DFT results

| Crystal | System | Method | Remark | Result |
|---|---|---|---|---|
| a free-standing (001) film of 4 cation layers cut from non-polar orthorhombic (Pbcn) HfO2 | indexed on a 4.9 × 5.7 × 5.2 Å cell, bare | HSE06 on r²SCAN+rVV10 geometries | this method missed its lab check; the k-mesh can miss a band edge | ionization energy from the bulk VBM averaged over both surfaces 8.43 eV |
| a free-standing (101) film of 4 cation layers cut from polar orthorhombic (Pca21) Hf0.5Zr0.5O2 | polar axis c, Hf and Zr in alternate planes, with 1 × (OH⁻ added on the positive face and H⁺ added on the negative face) per 37 Å² cell | HSE06 on r²SCAN+rVV10 geometries | not checked against measurements; sensitive to the arrangement of H; the k-mesh can miss a band edge | ionisation potential at the positive polar surface 6.80 eV; ionization energy of the negative polar surface 6.96 eV; electron affinity of the positive polar surface 1.47 eV; electron affinity (negative polarization face) 1.63 eV; calculated electronic band gap (counting any surface states) 5.33 eV |
| isolated slab with 6 metal-atom layers built from bulk P21/c ZrO2 in the (100) orientation | with 2 HCl taken up on each face per 28 Å² cell | r²SCAN+rVV10 | not checked against measurements; sensitive to the arrangement of H; the k-mesh can miss a band edge | ionisation energy (mean of both faces) 8.01 eV; electron affinity χ (two-surface average) 4.37 eV; calculated electronic band gap (counting any surface states) 3.64 eV |